{"compound": "reaction CHCHCCHCCH* + O* → CHCCHCCHC* + OH* on the Rh(100) surface", "method": "harmonic transition-state theory on optB88-vdW//rev-vdW-DF2", "remark": "the same calculation in rev-vdW-DF2 missed its lab check on barriers", "log10 of the forward rate constant in site⁻¹ s⁻¹ at 200 °C and unit coverages": 0.5, "log10 of the forward rate constant in site⁻¹ s⁻¹ at 300 °C and unit coverages": 2.6, "log10 of the forward rate constant in site⁻¹ s⁻¹ at 400 °C and unit coverages": 4.1, "log10 of the backward rate constant in site⁻¹ s⁻¹ at 300 °C and unit coverages": 3.2}
{"compound": "reaction Mo((CH3)3CN)2Cl2* + Si* → Mo((CH3)3CN)2Cl* + SiCl* on Mo(110) precovered with 11.4 Si per nm²", "system": "1.75 nm² cell", "method": "harmonic transition-state theory on optB88-vdW//rev-vdW-DF2", "remark": "the same calculation in rev-vdW-DF2 missed its lab check on clean surfaces' barriers; the surface itself rearranges; an adsorbed state may be short-lived; may be too fast, as any rise to the separated fragments isn't counted", "log10 of the forward rate constant in site⁻¹ s⁻¹ at 200 °C and unit coverages": 7.7, "log10 of the forward rate constant in site⁻¹ s⁻¹ at 300 °C and unit coverages": 8.6, "log10 of the forward rate constant in site⁻¹ s⁻¹ at 400 °C and unit coverages": 9.2}
{"compound": "Si₂H₆* dissociation into SiH₃SiH₂* + H* on the Ir(211) surface at an acac coverage of 1.6 nm⁻²", "system": "1.82 nm² cell, acac: acetylacetonate", "method": "harmonic transition-state theory on optB88-vdW//rev-vdW-DF2", "remark": "the same calculation in rev-vdW-DF2 missed its lab check on clean surfaces' barriers; it may split as it lands; the layer has a lower arrangement that the search missed; the search may have missed a lower arrangement of the layer; the saddle is mainly another motion than the bond's breaking; may be too fast, as any rise to the separated fragments isn't counted; a reactant or product has no intact minimum", "200 °C forward rate constant, log10(k/s⁻¹)": 11.9, "300 °C forward rate constant, log10(k/s⁻¹)": 12.0, "400 °C forward rate constant, log10(k/s⁻¹)": 12.0}